Simulation summary

## ordered Hf0.5Ti0.5O2 (Pc, #7), neutral titanium antisite on the hafnium site, 24-atom cell, from the pure elements
AM05 results
remark: doubtful: it includes the strain energy of another functional's geometry
defect formation energy: 1.88 eV

## GaInO4Zn (R3m, #160), neutral lithium interstitial defect, 28-atom cell, from the pure elements
MACE-MPA-0 (machine-learned potential) results
defect formation energy: -0.36 eV

## Bi2O2S (P-3m1, #164), neutral bismuth monovacancy, 30-atom cell, from the pure elements
PBE+D3(BJ) results
defect formation energy: 5.14 eV

## HfSSe (P2/m), neutral Hf interstitial, 24-atom cell, from the pure elements
DFT (LDA) results
remark: doubtful: it includes the strain energy of another functional's geometry
defect formation energy: -1.40 eV

## AlSb (I-4m2, #119), neutral antimony monovacancy, under +1.6% of biaxial strain in the (001) plane, 54-atom cell, Al-rich
DFT-PBEsol results
remark: doubtful
defect formation energy: 3.25 eV

## MoN8Nb7 (Pmm2, #25), neutral niobium monovacancy (site 2 of 5), 32-atom cell, from the pure elements
DFT-r2SCAN results
defect formation energy: 2.50 eV

## PbSe4Sn3 (Pm-3m, #221), neutral lead antisite on the selenium site (next to 6 Sn), 32-atom cell, from the pure elements
DFT-PBE results
remark: doubtful: it includes the strain energy of another functional's geometry
defect formation energy: 2.17 eV

## Au (Fm-3m, #225), neutral gold self-interstitial, 27-atom cell, from the pure elements
DFT-PBE results
remark: doubtful: the cell, or its vacuum, may be too small for this result
defect formation energy: 4.93 eV

## ordered In0.5Ga0.5S0.5Se0.5 (P-6m2, #187), neutral gallium monovacancy, 32-atom cell, from the pure elements
DFT (LDA) results
remark: doubtful: it includes the strain energy of another functional's geometry
defect formation energy: 2.91 eV

## ordered Zn0.5Cd0.5TiO3 (R3, #146), neutral zinc antisite on the cadmium site, 40-atom cell, from the pure elements
DFT-PBEsol results
defect formation energy: -0.47 eV

## MgO4Sn2 (Imma, #74), neutral magnesium monovacancy, 28-atom cell, from the pure elements
MACE-MPA-0 (machine-learned potential) results
defect formation energy: 3.34 eV

## S2Se4Zr3 (P-3m1, #164), neutral selenium antisite on the sulfur site, 36-atom cell, from the pure elements
r²SCAN+D3(BJ) results
defect formation energy: 0.47 eV